FeNiF6 in R-3, same cell size and shape as FePdF6 by r²SCAN (remark: doubtful: the cells may be in different spin or electronic states, so their differences needn't come from the stated change) => density of electronic states g(E) within roughly 0.2 eV on either side of the Fermi level 0.182 states/eV per atom, spin polarization near the Fermi level 99.97 %
CaPdSb in P6_3/mmc by r2SCAN+SOC => density of electronic states g(E) within roughly 0.2 eV on either side of the Fermi level 0.852 states/eV per atom
Hg2SnBi5 in Cm by BEEF-vdW => density of electronic states g(E) within roughly 0.2 eV on either side of the Fermi level 0.471 states/eV per atom
AuNi2VS4 in P-42m, same cell size and shape as AgNi2VS4 by r²SCAN => density of electronic states g(E) within roughly 0.2 eV on either side of the Fermi level 0.588 states/eV per atom, spin polarization near the Fermi level -88.10 %, maximum site-projected spin moment 0.701 μB
TlAlPAs in I4_1md, same cell size and shape as InAlPAs by MS2 => density of electronic states g(E) within roughly 0.2 eV on either side of the Fermi level 0.290 states/eV per atom
FeNi2Ag in P4/mmm by PBEsol => density of electronic states g(E) within roughly 0.2 eV on either side of the Fermi level 0.848 states/eV per atom, average Fermi velocity 3.588 10⁵ m/s, spin polarization near the Fermi level -58.00 %, maximum site-projected spin moment 2.601 μB, MAE per atom (> 0 for easy axis) -0.040 meV per atom, magnetocrystalline anisotropy energy per unit volume (positive values favor an easy axis) -0.520 MJ/m³
WTi2Se6 in P-6m2 by r2SCAN+rVV10 => density of electronic states g(E) within roughly 0.2 eV on either side of the Fermi level 0.250 states/eV per atom
Hf2ZnAl in P4/mmm by LDA => density of electronic states g(E) within roughly 0.2 eV on either side of the Fermi level 0.745 states/eV per atom, average Fermi velocity 3.819 10⁵ m/s, energy per atom referenced to the Pmmm structure -8.66 meV per atom
ZrV2S in Cmcm by r2SCAN+SOC => density of electronic states g(E) within roughly 0.2 eV on either side of the Fermi level 0.529 states/eV per atom
HfMoSi2C4 in P3m1, on the lattice of TiMoSi2C4 by HSE06 => density of electronic states g(E) within roughly 0.2 eV on either side of the Fermi level 0.145 states/eV per atom
Ba4PtNi in C2/m by PBEsol => density of electronic states g(E) within roughly 0.2 eV on either side of the Fermi level 0.479 states/eV per atom
Ba2Au4CuGe3 in P-4m2 by MS2 => density of electronic states g(E) within roughly 0.2 eV on either side of the Fermi level 0.407 states/eV per atom
MnB2 in R-3m by r²SCAN => density of electronic states g(E) within roughly 0.2 eV on either side of the Fermi level 0.535 states/eV per atom
GaB4As3P2 in R3m by mTASK => density of electronic states g(E) within roughly 0.2 eV on either side of the Fermi level 0.066 states/eV per atom
ZrTlAl2 in P4/mmm by LDA => density of electronic states g(E) within roughly 0.2 eV on either side of the Fermi level 0.536 states/eV per atom, polycrystalline shear modulus in the Voigt-Reuss-Hill approximation 31.64 GPa, Hill-averaged Young's modulus 85.67 GPa, single-crystal elastic constant C11 128.4 GPa, single-crystal elastic constant C12 111.5 GPa, single-crystal elastic constant C13 63.75 GPa
Mg4PbP2Bi2 in P4/mmm by r²SCAN (remark: doubtful: the average over energy may be far from the value at the Fermi level itself, and can even change the other way) => density of electronic states g(E) within roughly 0.2 eV on either side of the Fermi level 0.568 states/eV per atom